crystal & symmetry & functional & Bader charge of S [e] \\
\hline
cubic lithium vanadium sulfide Li$_{3}$VS$_{4}$ & P$\bar{4}$3m & r²SCAN+rVV10 & -1.06 \\